p(2×1)-O/W(110) (0.5 ML, threefold hollow), surface W atom (bonded to O and 10 W, and to Zn of the adsorbate; 1.2 Å below the adsorbate-free surface's top heavy atom; one of 2 alike) beside the adsorbed product of the step ZnEt2 → ZnEt* + Et*, θ = 0.88 nm⁻² by r2SCAN+rVV10 (remark: the product may have lower forms) -> tungsten–oxygen bond length 2.08 angstrom, W-W bond length (min) 2.64 angstrom, d_max(W–W) 3.22 angstrom, distance from surface W to the bonded Zn atom of the adsorbate 2.81 angstrom